{"compound": "rutile GeO2", "space_group": "P42/mnm", "system": "Co on Ge's site, charge -2, spin 3/2, about D2h symmetry, nucleus: Ge with 6 O at 1.81 to 1.93 Å, 2.84 Å from the atom with the most spin, mean of 2 alike", "method": "DD-PBE0 on HSE06 geometries", "e²qQ/h of ⁷³Ge [MHz]": -32.0, "spin density integrated over the atom's Voronoi cell [electrons]": -0.001}